Simulation summary

Formula  Symmetry  System  Functional  Remark  Ionization potential [eV]
Na2Zn2S3  P21/c  (10-2) surface  r²SCAN  -  4.87
xenotime holmium(III) phosphate (100)  -  -  r²SCAN  4f levels left out  7.61
Mg6SeS5 (131)  C2/m  -  r²SCAN  -  5.72
LuZnGaO4 (100)  C2/m  -  r²SCAN  -  6.82
Ca3Ga2N4 (101)  C2/c  -  r²SCAN  -  3.31
Sr2CuO2Br (10-14)  R-3m  -  r2SCAN+rVV10  -  3.85
GaSiS3 (0001)  P-31m  -  r2SCAN+rVV10  -  6.32
In2BiSb (110)  I-42d  -  r2SCAN+rVV10  -  4.49
Zn5TeSe4 (120)  I-4  -  r2SCAN+rVV10  -  5.81
Na2Pb2S3 (10-11)  P-3m1  -  r2SCAN+rVV10  -  3.83
lanthanum orthoantimonate (11-2)  P21/c  -  r2SCAN+rVV10  -  6.74
AlGe (110)  P21/c  -  r²SCAN  -  4.23
LiSrP (10-10)  P63/mmc  -  r²SCAN  -  3.18
YInN2 (100)  Pna21  -  r²SCAN  -  3.93
Sr4Ge3O10  I4/mmm  (001) surface  r²SCAN  -  3.68
BiCuTe2  Pnma  (001) surface  r2SCAN+rVV10  -  5.02
Bi4B6O15 (001)  C2/c  -  r2SCAN+rVV10  -  6.97
hexagonal tungsten bronze-type aluminium trifluoride (110)  -  -  r²SCAN  -  10.54
LiGdTe2 (0001)  R-3m  -  r²SCAN  -  4.38
SrCa3Sn4O12 (010)  Pm  -  r²SCAN  -  4.76
AgIn2AsS2 (001)  I-4m2  -  r²SCAN  -  5.52
Bi2SeS2 (0001)  R-3m  -  r2SCAN+rVV10  -  6.40
Nd2As4O9 (100)  P-1  -  r²SCAN  4f levels left out  5.87
AgZn2AlTe4 (102)  I-42m  -  r2SCAN+rVV10  -  5.44